Calculated properties

BiYK2S4 (P2/m, #10), neutral K vacancy (VK) (site 1 of 2), 32-atom cell, chemical potentials of the pure elements by LDA (remark: doubtful: it includes the strain energy of another functional's geometry) → ΔEf 3.50 eV
Ni3RhSi2 (Pmc21, #26), (010) surface plane, thickness t = 13.8 Å by r²SCAN+rVV10 → density of electronic states g(E) within roughly 0.2 eV on either side of the Fermi level 0.295 states/eV per atom